We ran HISS on a cubic Cs2RbFeF6(110) slab in No. 225 (d_slab = 13.0 Å) and found that its total magnetic moment per atom is 0.50 Bohr magnetons per atom.
When PtPdNi2 in R-3m is calculated with GGA-PBEsol, the total magnetic moment per atom is 0.50 Bohr magnetons per atom.
We ran LDA on tetragonal SrCaCu2Cl8 in No. 97 and found that its total magnetic moment per atom is 0.09 Bohr magnetons per atom.
We ran GGA-PBEsol on a tetragonal Ti2MoMn3(110) slab in No. 123 (d_slab = 4.2 Å) and found that its total magnetic moment per atom is 0.50 Bohr magnetons per atom.